{"formula": "polar orthorhombic hafnium(IV) oxide", "sg": "Pca2₁, No. 29", "case": "titanium-on-hafnium substitution paired with an oxygen self-interstitial, charge -1, spin 1/2, about C1 symmetry, nucleus: Hf with 8 O at 2.08 to 2.46 Å, 2.09 Å from the atom with the most spin", "xc": "PBEsol on HSE06 geometries", "remark": "this charge is never the stable one; the electron may be partly the host's own", "net unpaired spin inside the atomic Voronoi polyhedron [electrons]": -0.008}